When oxygen-vacancy–hydrogen complex near the interface of an amorphous ZrO2 film on amorphous Al2O3 (a-Al2O3 side of interface 1, d = 0.1 Å) is calculated with TASK (remark: one site in one model; the defect moves or rebonds away from this site; includes a wider rearrangement of the stack; the same calculation in HSE06 missed its lab check), the (+1/0) charge transition level above the VBM of amorphous ZrO2 is 3.63 eV.
When an O atom (neighbours Zn at 1.90 Å (which has 3 O), In at 2.10 Å (5 O), In at 2.10 Å (6 O)) in low-density a-InGaZnO4 (ρ = 4.75 g/cm³) (pristine, quenched model 6, 1 eV broadening, energies calibrated against the measured ZnO peak) is calculated with LAK with a full core hole on r²SCAN geometries (remark: such values missed their lab check; a learned potential made the glass), the O K-edge absorption threshold (taken at a cross-section of 0.25 Mb) is 531.38 eV, the O K-edge absorption centroid position in the 528–548 eV window is 538.24 eV, the energy position of peak 1 of 3 in the O K-edge X-ray absorption near-edge structure is 532.8 eV, the energy of the 2nd of 3 peaks in the O K-edge XANES is 539.3 eV and the O K-edge XAS peak energy E_peak (3rd of 3) is 543.7 eV.
When the aqueous cleavage of the Si-O bond of Si(OH)3-OAl(OH)3⁻ (a cluster model of a silicate of Al) by F⁻ (1 M etchant, 3 more waters treated explicitly, associative channel) is calculated with B3LYP-D4/C-PCM (remark: this method missed its lab check; continuum solvation is poor at so high a charge; the metal has fewer neighbors than in many solids, so may react far more easily than its film; the metal may hold too few waters; forms with a further bridge, which can be much lower, were left out), the free energy rise between the two structures that determine the ωB97M-V barrier (25 °C) is 100.0 kJ/mol.
When a pair made of a Sr substitutional on Hf and a N substitutional on O (SrHf–NO) in ferroelectric orthorhombic HfO2 (charge 0, spin 1/2, on the O site with 3 Hf at a mean 2.10 Å, about C1 symmetry, nucleus: Hf with 7 O at 2.02 to 2.34 Å, 2.97 Å from the atom with the most spin) is calculated with PBEsol on HSE06 geometries (remark: the electron may be partly the host's own), the net unpaired spin inside the atomic Voronoi polyhedron is 0.011 electrons.
When a Zn atom (with a share of the trapped electrons; neighbours O at 1.94, 1.99 and 2.17 Å; nearest metal Zn at 2.44 Å; 1.83 Å from the defect) at an O vacancy holding one H (charge -1; as H on metal; the missing O was bonded to 4 Zn; nearest metals Zn at 1.8 Å, Zn at 1.8 Å, Zn at 2.0 Å, Zn at 2.1 Å and Zn at 2.9 Å) in In-Zn-O in the amorphous phase (In:Zn at. ratio 1:2) is calculated with DFT-r2SCAN (remark: such values missed their lab check; a learned potential made the glass; it may ionize in a larger cell; metals trap two of the electrons, and in HSE06 such forms are almost never as stable as charge +1), the nuclear quadrupole coupling constant C_Q of ⁶⁷Zn is -22.5 MHz and the electric-field-gradient (EFG) asymmetry η is 0.70.
We ran LC-ωPBE-D3(BJ)/SMD//B3LYP-D4 on the aqueous cleavage of the Si-As bond of SiH2(OH)-AsH2 (a cluster model of arsenic-doped silicon) by F⁻ with NH4⁺ (3 further explicit waters, etchant at 1 mol/L, its parts already together, associative path) (remark: this method missed its lab check) and found that its free energy of the pre-reaction complex with respect to the isolated reactants at 25 °C is 21.0 kJ/mol, its Gibbs free energy of the first transition state (Si-F bond formation) relative to the separated reactants at 25 °C is 40.2 kJ/mol, its Gibbs free energy of the first intermediate (adduct) relative to the separated reactants at 25 °C is 29.1 kJ/mol, its Gibbs free energy change ΔG on going from the separated reactants to the second TS (Si–As scission) at 25 °C is 44.7 kJ/mol, its G_rel of intermediate 2 after bond scission and attachment of a new group to the center (25 °C, reference: separated reactants) is 32.4 kJ/mol and its G(TS3, H transfer) − G(isolated reactants) at 25 °C is 34.0 kJ/mol.
When an O atom (bonded to 3 In and 1 Zn; 3.50 Å from the defect) at interstitial H (charge -1; as a hydroxyl; nearest metals Ga at 2.5 Å, In at 2.7 Å, In at 2.9 Å, In at 2.9 Å and In at 2.9 Å) in a-In–Ga–Zn–O with cation ratio In:Ga:Zn = 10:1:1 is calculated with DFT-r2SCAN (remark: such values missed their lab check; a learned potential made the glass; metals trap two of the electrons, and in HSE06 such forms are almost never as stable as charge +1), the ¹⁷O QCC (C_Q) is 1.97 MHz and the electric-field-gradient (EFG) asymmetry η is 0.58.
We ran harmonic transition-state theory on rev-vdW-DF2 on the elementary step Al(dmap)(CH3)* → Al(CH3)* + dmap* on NiAl(100) (Al termination) (dmap: 1-dimethylamino-2-propoxide) (remark: this method missed its lab check on barriers; the barrier may be far too high, as the path may not begin at the reactant's lowest pose; DFT didn't follow the whole path) and found that its log10 kf(200 °C) in s⁻¹ is 7.5, its log10 kf(300 °C) in s⁻¹ is 8.5, its log10 kf(400 °C) in s⁻¹ is 9.1 and its log10 of the backward rate constant in site⁻¹ s⁻¹ at 300 °C and unit coverages is 3.1.
When a 6-atom Sn cluster on Mo(110), with half a layer of O in threefold hollows (2×1) (lowest flat-lying form) is calculated with r²SCAN+rVV10, the d_min(Sn-Sn) in the cluster is 2.90 Å, the shortest distance to a surface O atom is 2.17 Å, the Σq_Bader over the cluster atoms is 1.93 e, the Σm_Hirshfeld over the cluster atoms (spin only) is 0.0 Bohr magnetons and the adhesion energy relative to the free cluster frozen in its supported geometry (positive = bound) is 11.17 eV.
We ran DFT-r2SCAN on a pair made of interstitial O and an Y substitutional on La (O_i–Y_La) in A-type La2O3 (defect charge -2, O site with CN = 4, host d(O–La) = 2.37–2.45 Å) and found that its Bader charge of one O atom 1.1 Å from the defect center is -1.33 e, its Bader charge of one La atom 1.6 Å from the defect center is 2.07 e, its Bader charge of one O atom 1.9 Å from the defect center is -1.38 e, its Bader charge of one La atom 2.6 Å from the defect center is 2.09 e, its Bader charge of one La atom 2.7 Å from the defect center is 2.05 e and its Bader charge of one O atom 3.1 Å from the defect center is -1.39 e.
When a Co adatom on Ag(100) is calculated with transition-state theory on RPBE with r²SCAN+rVV10's prefactor (remark: the same calculation in r2SCAN+rVV10 missed its lab check on barriers; the prefactor is assumed, and may be tenfold off), the adatom-surface atom exchange rate per path at 25 °C is 1.9e+07 s⁻¹, the adatom-surface atom exchange rate per path at 100 °C is 2.2e+08 s⁻¹, the adatom-surface atom exchange rate per path at 250 °C is 3.6e+09 s⁻¹ and the adatom-surface atom exchange rate per path at 400 °C is 1.7e+10 s⁻¹.
When Al_Zr–V_O pair at the 180° (010) DW in polar o-phase ZrO2 (Pca2_1) (DW with no tetragonal-mode reversal or polar-layer shift, charge state +1, complex at (0, 0, 0) and (0.25, -0.25, -0.25) of the nonpolar parent, 3-coordinate O site, 54 Å² of DW per complex) is calculated with PBEsol on r²SCAN+rVV10 geometries (remark: not checked against measurements; the wall slides freely from some places; uncorrected for its images' field, which can attract the wall), the Eb to the domain wall (positive if attractive) is 0.199 eV.
We ran ωB97M-V//ωB97X-D3(BJ) on the gas-phase formation of SiCl3CH3 and CH4 from SiCl2(CH3)2 and HCl by protonolysis and found that its ΔH of reaction at 298 K is -84.9 kJ/mol, its Gibbs free energy change for the reaction at 100 °C and 1 bar is -81.1 kJ/mol, its Gibbs free energy change for the reaction at 200 °C and 1 bar is -79.9 kJ/mol, its Gibbs free energy change for the reaction at 300 °C and 1 bar is -78.4 kJ/mol and its Gibbs free energy change for the reaction at 400 °C and 1 bar is -76.8 kJ/mol.
When the reaction O-H* + O-AlMe(OiPr)* → (O)2Al(OiPr)* + CH4 (later ligand exchange; following O-H* + AlMe2(OiPr) → O-AlMe(OiPr)* + CH4; the grafted Al is bonded to one O and one OH of the surface) on (OH + H)/Si(100)-(2×1) at one pair per dimer with all OH along the same edge of the row (simulation box cross-sectional area: 1.18 nm2) is calculated with HSE06-D3(BJ)//r²SCAN+rVV10 (remark: r2SCAN+rVV10 missed its lab check on barriers), the reaction barrier is 0.86 eV and the activation energy of the back reaction from an intermediate is 1.28 eV.
We ran DFT-r2SCAN on Ga on Ti's site in TiN (Fm-3m) (remark: not checked against measurements) and found that its dissolution energy of Ga with elemental bulk Ga and Ti as reference states is 4.36 eV.
When hydrogen transfer from cyclo[C(CH3)N(CH3)SiH2N(CH3)]* to the Ni/Si-terminated NiSi(010) surface (axes b < a < c), giving cyclo[C(CH3)N(CH3)SiHN(CH3)]* + H* is calculated with r²SCAN+rVV10//rev-vdW-DF2 (remark: the same calculation in rev-vdW-DF2 missed its lab check), the forward barrier Ea,fwd, referenced to the adsorbed reactant is 0.30 eV.
We ran DFT-r2SCAN on a Zr atom (bonded to 5 O at 2.08 to 2.18 Å, 1 F at 2.24 Å and 1 N at 2.73 Å; bonded to the added F; 2.7 Å into the amorphous ZrO2 from the electrode's outer plane) at F on O's site (1.9 Å into the amorphous ZrO2 from the electrode's outer plane) in a stack of TiN(001)/a-ZrO2/TiN(001) stack with 5.2 extra O atoms per nm² (remark: one small model of the interface) and found that its Bader atomic charge QB(Zr) in the electronic ground state is 2.68 e and its change in the atom's electron count on creating its core hole, for bands within about 1 eV of the Fermi level is 0.47.
When a K substitutional on Ba (KBa) in rhombohedral BaTiO3 (R3m) (under the most favourable growth conditions for the dopant, Δμ_K = -2.27 eV and Δμ_Ba = -5.62 eV relative to the elemental phases) is calculated with r²SCAN with HSE06 band edges (remark: not checked against measurements), the formation energy in the +1 charge state with the Fermi level at the valence band maximum is 1.11 eV, the formation energy in the -1 charge state with the Fermi level at the valence band maximum is 2.12 eV and the formation energy for EF in the middle of the band gap is 0.14 eV.
When Si-site N near the boundary between SiO2 and polar-face 4H-SiC (in 4H-SiC, 0.6 Å from C-face SiO2/4H-SiC(000-1) interface 2, site coordinated by 4 C) is calculated with HISS (remark: one site in one model; one charge is only metastable; includes a wider rearrangement of the stack; its depth differs with its charge; the same calculation in HSE06 missed its lab check), the thermodynamic charge-state transition energy (+3/+2) measured from the valence band top of 4H-SiC is -1.22 eV and the thermodynamic charge-state transition energy (+2/+1) measured from the valence band top of 4H-SiC is -0.54 eV.
We ran ωB97M-V/SMD//B3LYP-D4 on the aqueous cleavage of the Si-O bond of Si(OH)F2-OSiH3 (a cluster model of SiO2) by HF with H3PO4 (3 further explicit waters, etchant at 1 mol/L, its parts already together, associative path) (remark: this method missed its lab check; the change with temperature is unreliable) and found that its log10 of the Eyring rate constant per bond (s⁻¹) at 80 °C and 1 M preassociated etchant is 4.9 and its log10 of the Eyring rate constant per bond (s⁻¹) at 160 °C and 1 M preassociated etchant is 4.4.
When hfac* + NH3* → Hhfac* + NH2* on Ir(100) (Hhfac: hexafluoroacetylacetone (enol), hfac: hexafluoroacetylacetonate) is calculated with harmonic transition-state theory on r²SCAN+rVV10//rev-vdW-DF2 (remark: the same calculation in rev-vdW-DF2 missed its lab check on barriers), the log10 of the backward rate constant in site⁻¹ s⁻¹ at 300 °C and unit coverages is 3.5.
When an ordered monolayer of the alkyne C20H38 (R-C≡CH → RCC* + ½ H2, R = octadecyl) on clean RuAl(110) surface is calculated with BEEF-vdW on rev-vdW-DF2 geometries (remark: not checked against measurements; r2SCAN+rVV10's magnetism here may be an artefact; a small difference, which magnifies errors), the grafting energy per additional molecule between grafting densities of 3.19 and 3.99 nm⁻² (negative = favourable) is -3.8 eV and the grafting energy per additional molecule between grafting densities of 3.99 and 5.32 nm⁻² (negative = favourable) is -2.1 eV.
We ran HSE06 ΔSCF on r²SCAN+rVV10 geometries on a C atom (bonded to 3 H and C; 2.1 Å above the adsorbate-free surface's top heavy atom) of intact adsorbed iPrOH on hydroxylated (001) surface of anatase TiO2 with 4.7 terminal OH groups per nm² (adsorbed at a surface density of 0.78 × 10¹⁴ per cm²) (remark: not checked against measurements; the real surface's full reconstruction is left out) and found that its core-level C 1s binding-energy shift (relative to C bonded to 3 H and C in gaseous iPrOH, 1.52 Å from its heavy neighbour) is -0.01 eV.
When the band of the bend of OH bonded to Hf and Sn (mixed with the Sn-O stretch of OH bonded to Hf and Sn; the lower in wavenumber of 2 such; one mode per cell) at the reacting site after the step Sn-O-H* + HfCl4 → Sn-O-HfCl3* + HCl (earlier: SnCl4 binds at O-H and loses Cl as HCl, then H2O replaces the grafted group's Cl with OH, releasing HCl (three times)) on OH-terminated α-cristobalite SiO2(101) with 4.9 single Si-OH groups per nm² (computational cell 1.6 nm² in area) is calculated with r²SCAN+rVV10 (remark: the product may have lower forms; less sure, as it couples to atoms that were held), the band composition (share of the assigned motion) is 50 %.